## orthorhombic Se₅SnW (space group #31), at 2.5 GPa
HSE06 results
computed electronic band gap: 0.00 eV

## trigonal CoPd (space group #156), under uniaxial strain of +0.75% in the [1-100] direction
PBEsol results
computed electronic band gap: 0.00 eV
experiment: unstrained Pd0.5Co0.5 (alloy): band gap = 0 eV (metallic, no gap)

## monoclinic Ge₆SeTe₅ (space group #8), +2% biaxial strain parallel to (001)
HSE06@PBE results
computed electronic band gap: 0.57 eV

## orthorhombic Ag₃Au (space group #65), under uniaxial strain of -1.5% in the [001] direction
rSCAN results
computed electronic band gap: 0.00 eV

## monoclinic AgKO₄Sc₂ (space group #12), under uniaxial strain of +3% in the [100] direction
LDA results
computed electronic band gap: 2.39 eV

## tetragonal O₂Zr
LDA results
computed electronic band gap: 3.92 eV
experiment: band gap = 5.8 eV (tetragonal)

## rhombohedral O₃Rb₂Sn₂ (space group #166)
HSE06@PBE results
computed electronic band gap: 1.89 eV

## FePtNi6 (space group Pmm2), -1.5% biaxial strain in the (001) plane
PBEsol results
computed electronic band gap: 0.00 eV

## monoclinic MoSi₄Ti₂Zr (space group #6)
r²SCAN+rVV10 results
computed electronic band gap: 0.00 eV

## forsterite (Mg₂O₄Si), at 6 GPa
HSE06@PBE results
computed electronic band gap: 6.94 eV
experiment: Mg2O4Si (forsterite, Pnma) at ambient pressure: optical gap = 7.5 eV (single crystal, onset of absorption, possibly excitonic, band gap may be higher, optical transmission)

## cubic BiCl₃ (space group #221), (001) biaxial strain, ε∥ = +2%, ε⊥ = 0
PBE+D3 results
computed electronic band gap: 1.15 eV

## cubic perovskite BaO₃Zr
GW (G0W0 from PBEsol) results
computed electronic band gap: 4.66 eV
experiment: band gap = 5.3 eV (cubic perovskite)

## rhombohedral Sb₂Te₃ (space group #166), +2% biaxial strain parallel to (0001)
r²SCAN+D3(BJ) results
computed electronic band gap: 0.17 eV
experiment: unstrained Sb2Te3 (tetradymite, R-3m): band gap = 0.3 eV (298 K)

## rhombohedral N₂SiZn (space group #160), -3% biaxial strain parallel to (0001)
GW (G0W0 from PBE) results
computed electronic band gap: 2.00 eV

## wurtzite MgTe (space group P63mc), +2% biaxial strain in the (11-20) plane
PBEsol results
computed electronic band gap: 2.16 eV
experiment: unstrained MgTe (β, wurtzite, P63mc): band gap = 3.49 eV (direct)

## trigonal AuInSeTe (space group #156), at 2 GPa
PW91 results
computed electronic band gap: 0.00 eV

## monoclinic MgS₃Si (space group #8), at 1.5 GPa
HSE06@PBE results
computed electronic band gap: 2.46 eV

## cubic ordered Na₂Se₀.₂₅S₀.₇₅ (space group #221)
AM05 results
computed electronic band gap: 2.43 eV

## trigonal MgPbSeTe (space group #156), at 3 GPa
PBEsol results
computed electronic band gap: 0.71 eV

## CaSnS2 (space group R-3m)
HSE06 results
computed electronic band gap: 1.78 eV

## alpha-O₅SV (space group #85), ↑↓↑↓ spin stacking of (100) planes
PBEsol results
computed electronic band gap: 0.67 eV

## trigonal ordered InP₀.₅Sb₀.₅ (space group #156), -0.5% biaxial strain parallel to (0001)
PBE+D3 results
computed electronic band gap: 0.00 eV

## HfZrO4 (space group I41/a)
PBEsol results
computed electronic band gap: 4.23 eV

## hexagonal GaMn₆Sn (space group #187), ferromagnetic configuration
vdW-DF results
computed electronic band gap: 0.00 eV

## 1T-PtS₂
r²SCAN+rVV10 results
computed electronic band gap: 0.76 eV
experiment: band gap = 0.95 eV

## InVCSn (space group P3m1), at 0.5 GPa
PBEsol results
computed electronic band gap: 0.00 eV

## trigonal Ge₂O₈PbSi (space group #156)
HSE06 results
computed electronic band gap: 3.02 eV

## TiSiO4 (space group P2), -3% biaxial strain in the (100) plane
B3LYP results
computed electronic band gap: 6.03 eV

## tetragonal ordered W₀.₅Mo₀.₅O₂ (space group #119), at 5 GPa
rSCAN results
computed electronic band gap: 0.00 eV

## trigonal ordered Ge₀.₁₂₅Si₀.₈₇₅C (space group #156), uniaxial strain ∥ [0001]: -2.25%, transverse dimensions constant
HSE06@PBE results
computed electronic band gap: 2.89 eV

## GeSc₂SeTe₃, two-dimensional crystal
RPBE results
computed electronic band gap: 0.00 eV

## rhombohedral Au₃Ba₂O₈Sb₃ (space group #155)
WC results
computed electronic band gap: 0.00 eV